Computed values

zinc oxide (10-10)/NbIr interface by r2SCAN with HSE06 band edges (remark: this method failed its lab check) => electron barrier -0.14 eV, hole barrier 2.64 eV